Compound & System & Theory & Remark & Isotropic ¹⁷O hyperfine constant a_iso [MHz] & Smallest-magnitude principal component of the oxygen-17 hyperfine interaction [MHz] & Intermediate-magnitude principal component of the oxygen-17 hyperfine interaction [MHz] & ¹⁷O HFC tensor principal value of greatest magnitude [MHz] \\
\hline
InGaZnO4 (amorphous, low density, 5.53 g/cm³) & O atom (neighbours In at 2.15 Å (which has 6 O), In at 2.22 Å (6 O), Zn at 2.26 Å (3 O), In at 2.45 Å (5 O), In at 2.46 Å (6 O); 2.69 Å from the defect) at an O vacancy holding one H (charge 0; as H on metal; the missing O was bonded to 1 In and 2 Zn; nearest metals Zn at 1.3 Å, Zn at 2.1 Å, In at 2.1 Å, Ga at 3.1 Å and Zn at 3.7 Å) & LAK on r²SCAN geometries & not checked against measurements; a learned potential made the glass; it may ionize in a larger cell; this form is never the stable one in HSE06 & -143 & -129 & -129 & -172 \\
amorphous In-Ga-Zn oxide (In:Ga:Zn = 2:1:2) & O atom (neighbours Ga at 2.00 Å (which has 5 O), In at 2.15 Å (4 O), In at 2.28 Å (6 O), In at 2.41 Å (6 O); 3.18 Å from the defect) at an O vacancy (charge +1; the missing O was bonded to 2 In and 1 Ga; nearest metals In at 1.7 Å, In at 2.1 Å, Ga at 2.1 Å, Ga at 3.2 Å and Zn at 3.4 Å) & r2SCAN & not checked against measurements; a learned potential made the glass; it may ionize in a larger cell; this form is never the stable one in HSE06 & -53.3 & -41.2 & -41.4 & -77.2 \\